{"compound": "tetragonal Mg12AuIn3", "space_group": "P4/mmm, tetragonal", "system": "point defect Pb_In (site 1 of 2), 1 of 6 replaced", "method": "WC", "density of electronic states g(E) within roughly 0.4 eV on either side of the Fermi level [states/eV per atom]": 0.412}
{"compound": "L11 AuCu", "method": "DFT-r2SCAN", "density of electronic states g(E) within roughly 0.2 eV on either side of the Fermi level [states/eV per atom]": 0.293, "average Fermi velocity [10⁵ m/s]": 11.74}
{"compound": "orthorhombic TaWS4", "space_group": "Pmmn, orthorhombic", "system": "2D slab, 1-layer-thick film", "method": "rVV10", "density of electronic states g(E) within roughly 0.2 eV on either side of the Fermi level [states/eV per atom]": 0.430}
{"compound": "orthorhombic BaIrPdIn2", "space_group": "Cmme, orthorhombic", "system": "point defect Zn_In (5-fold site), 1 of 12 replaced", "method": "DFT-PBEsol", "density of electronic states g(E) within roughly 0.4 eV on either side of the Fermi level [states/eV per atom]": 0.522}
{"compound": "monoclinic Mg3HfTi2N6", "space_group": "C2/m, monoclinic", "method": "DFT-HSE06", "smallest interatomic separation [Å]": 2.088}
{"compound": "orthorhombic TiTaNi2Al2Si2", "space_group": "Pmm2, orthorhombic", "method": "DFT-r2SCAN", "volume per atom [A^3/atom]": 13.7}
{"compound": "Hf2Si", "space_group": "I4/mcm", "system": "Pd substituting for Hf, 1 in 16", "method": "DFT-PBEsol", "density of electronic states g(E) within roughly 0.4 eV on either side of the Fermi level [states/eV per atom]": 0.572}
{"compound": "AgZn2GaO4", "space_group": "I-42m", "method": "DFT-HSE06", "calculated width of the largest electronic gap close to E_F [eV]": 1.634, "calculated gap between the highest occupied and lowest unoccupied levels [eV]": 1.634}
{"compound": "Be2ZnTe3", "space_group": "Cc", "system": "(010) surface, 6.1 Å film", "method": "DFT-r2SCAN", "ionization potential (IP) [eV]": 5.58}
{"compound": "TiNb2CN2", "space_group": "I4/mmm", "system": "(110) surface, 4.3 Å film", "method": "r²SCAN+SOC", "remark": "doubtful: it includes the strain energy of another functional's geometry", "specific surface energy [J m⁻²]": 1.49}
{"compound": "Cu2CdGeS4", "space_group": "I-42m", "system": "(100) surface, 5.5 Å film", "method": "DFT (LDA)", "remark": "doubtful: it includes the strain energy of another functional's geometry", "specific surface energy [J m⁻²]": 1.03}
{"compound": "AgCu3", "system": "(110) thin film, ~8 Å thick ({100} of the parent cubic lattice), outermost Ag replaced by Pt", "method": "rev-vdW-DF2", "calculated energy band gap [eV]": 0.00}
{"compound": "monoclinic In2GaAl4P7", "space_group": "Cm, monoclinic", "system": "neutral point defect Vac_In (site 1 of 2), 28-atom supercell", "method": "DFT (LDA)", "maximum site-projected spin moment [μ_B]": 0.400}
{"compound": "tetragonal HoAgTe2", "space_group": "P-421m, tetragonal", "method": "DFT-PBEsol", "density of electronic states g(E) within roughly 0.2 eV on either side of the Fermi level [states/eV per atom]": 1.237, "spin polarization near the Fermi level [%]": -84.43, "maximum site-projected spin moment [μ_B]": 3.668}
{"compound": "orthorhombic EuH2", "space_group": "Pnma, orthorhombic", "system": "(001)-oriented surface, film thickness 3.5 Å", "method": "DFT-r2SCAN", "electron affinity (EA) [eV]": 2.09}
{"compound": "tetragonal Nb2MoSi2", "space_group": "P4/mbm, tetragonal", "method": "PET-OMat-S (machine-learned potential)", "volume per atom [A^3/atom]": 15.6}
{"compound": "MgLa14Bi", "space_group": "P4/mmm", "system": "neutral La vacancy (site 5 of 5), 32-atom cell, from the pure elements", "method": "rSCAN", "remark": "doubtful: it includes the strain energy of another functional's geometry", "formation enthalpy [eV]": 1.08}
{"compound": "triclinic In5AlAs4Sb2", "space_group": "P1, triclinic", "system": "neutral point defect Cu_i, 24-atom cell, μ_i = μ_i(pure element)", "method": "DFT-HSE06", "remark": "doubtful: it includes the strain energy of another functional's geometry", "formation enthalpy [eV]": 1.44}
{"compound": "ZrCuGa", "space_group": "P-6m2", "system": "(11-20) surface, 4.1 Å film", "method": "DFT-r2SCAN", "average nearest-neighbor distance [Å]": 2.612, "slab thickness between the outermost nuclei [Å]": 2.552, "smallest interatomic separation [Å]": 2.576}
{"compound": "CaInN", "space_group": "P4/nmm", "system": "(110) surface, 10.2 Å film", "method": "DFT-HSE06", "calculated energy band gap [eV]": 0.00}
{"compound": "tetragonal Rb2CdCl2Br2", "space_group": "I4/mmm, tetragonal", "method": "DFT-r2SCAN", "volume per atom [A^3/atom]": 33.4}
{"compound": "monoclinic BaHBr2", "space_group": "Pm, monoclinic", "method": "DD-PBE0", "calculated energy band gap [eV]": 7.10}
{"compound": "rhombohedral ordered Mg0.2Cd0.8Te", "space_group": "R3m, rhombohedral", "system": "(11-20)-oriented surface, film thickness 9.2 Å", "method": "HISS", "ionization potential (IP) [eV]": 6.16}
{"compound": "rhombohedral CsGdSe2", "space_group": "R-3m, rhombohedral", "method": "DFT-HSE06", "maximum site-projected spin moment [μ_B]": 6.871}